With PET-MAD-S 1.6 (machine-learned potential), we obtain for Ga replacing Al in intermetallic NbNi₂Al [P6₃/mmc] (1 in every 8 substituted) a substitution energy of 0.30 eV.
With vdW-DF3-opt1, we obtain for the (001) surface of Ba2Sr3Ca4 [C2/m] (8.6 Å film) (remark: doubtful: it includes the strain energy of another functional's geometry) a surface energy of 0.45 J/m2.
With HSE06, we obtain for S replacing O (site 3 of 4) in Ag₂CuAsO₄ [P1] (1 in every 16 substituted) (remark: doubtful: it includes the strain energy of another functional's geometry) a substitution energy of 1.34 eV.
Calculations on a (110)-oriented surface of intermetallic Pd₂Au₃CuSn₆ [C2/m] (4.1 Å thick film) with r²SCAN yield a density of states within about 0.2 eV of the Fermi level of 0.510 states/eV per atom.